PbCu2BeSe4 in Ama2 (strained +4.5% in shear between [010] and [001]) was studied in HSE, where its electronic density of states near the Fermi level (within about 0.4 eV) equals 0.207 states/eV per atom.